DFT results

Q: What does TASK give for an O vacancy with added H near the interface of amorphous Al2O3 on amorphous InGaZnO4 (0.4 Å into the amorphous Al2O3 from interface 2) (remark: one site in one model; shallow levels aren't counted; the passivant doesn't stay bonded at the defect; the defect moves or rebonds away from this site; its depth differs with its charge)?
A: The stable charge across the gap of amorphous InGaZnO4 is 3 e.

Q: What does HSE06 give for oxygen-vacancy–fluorine complex near the interface of an amorphous HfO2 film on amorphous InGaZnO4 (2.0 Å from interface 2 on the amorphous InGaZnO4 side) (remark: one site in one model; shallow levels aren't counted)?
A: The stable charge across the gap of amorphous InGaZnO4 is 1 e.